Computed values

crystal & symmetry & system & theory & ΔE_f [eV per atom] \\
\hline
Hf₆Zn₆B & Fd3̄m & nonmagnetic calculation & r²SCAN & -0.28 \\